First-principles data

HRhS2 (Pmn21), +1% (010) biaxial strain by HSE06+D3 (remark: without LO-TO splitting) → top zone-centre optical mode 2676 cm⁻¹
TlTa3 (P4/mmm) by GAM (remark: without LO-TO splitting) → top zone-centre optical mode 191 cm⁻¹
bromine pentafluoride (BrF5) (Cmc21), at 3 GPa by rVV10 → calculated energy gap 2.7 eV
ScCsS2 (R-3m) by r²SCAN → electron band mass 0.54 m_e
GaPd2AgSr (I-4m2) by PET-OMAD-S (machine-learned potential) → bulk modulus B 81 GPa
ZnAuAgSiTe4 (I-4) by HSE → ΔH_f -0.2 eV/atom
Na2BrF (P4/mmm) by PET-MAD-S 1.6 (machine-learned potential) → mean atomic volume 21 Å^3/atom
In3Sc2AlN6 (P3m1) by PET-OMat-S (machine-learned potential) → softest optical mode frequency at q = 0 (negative if unstable) 67.14 cm⁻¹, κ_l,avg (300 K) 3.898 W/(m·K), in-plane (⊥ c) lattice thermal conductivity at 300 K 3.904 W/(m·K), lattice thermal conductivity κ_L along c at 300 K 3.887 W/(m·K), lattice thermal conductivity (κ_xx + κ_yy + κ_zz)/3 at 300 K with one isotope per element 3.899 W/(m·K)